DFT results

PBEsol on r2SCAN geometries run on Mo3Al (Pm-3n), Mn migration by the vacancy mechanism, on Mo's site, paired with a vacancy of Mo (remark: not checked against measurements; an upper bound; activation energies built on it missed their lab check) finished: Em along [010] = 2.95 eV, Em (3D), upper bound = 2.95 eV, highest transition-state energy among the impurity hops, referenced to the ground-state impurity–vacancy complex = 2.48 eV